DFT-PBEsol run on α-cristobalite SiO2(101) with 4.9 single silanols per nm², band of the Si-O stretch of OH bonded to Si (mixed with the motion of the slab's own bonds; 2 modes per cell) at the reacting site before the step O-SiH2I* + H2O → O-SiH2(OH)* + HI (earlier: SiH2I2 binds at O-H and loses I as HI), 1.6 nm² cell (remark: not checked against measurements; rough, from few k-points) finished: infrared intensity (per cell, summed over both in-plane directions) = 39 km/mol